Computed values

DFT-PBEsol run on MgRh2In (P4/mmm) finished: resistivity at 300 K = 4.3 μΩ cm
DFT-PBEsol run on Sc2Y (P6/mmm) (remark: doubtful) finished: resistivity at 300 K = 76.4 μΩ cm
DFT-PBEsol run on NiB (Cmcm) finished: resistivity at 300 K = 9.9 μΩ cm [experiment: resistivity = 50 μΩ cm (298 K)]
DFT (r2SCAN) run on Zr2PdPtCu2In2 (P-4m2) finished: resistivity at 300 K = 46.1 μΩ cm